{"formula": "bare GaAs(110)", "case": "reaction Mg(C5H5)2(g) → MgC5H5* + C5H5* (dissociative adsorption; MgC5H5 goes to the Ga atom and C5H5 to the As atom) at two top atoms that face each other across a trough (bare Ga and bare As), slab model with a 1.35 nm² lateral cell", "xc": "r2SCAN+rVV10", "d(Mg-Ga) of the new bond, product [Å]": 2.65, "d(C-As) of the new bond, product [Å]": 2.01}